Within hybrid DFT (HSE06), trigonal nickel diselenide (P-3m1, trigonal) (remark: doubtful: it includes the strain energy of another functional's geometry) is found to have a total energy with respect to the pyrite-type structure of -98.49 meV atom⁻¹.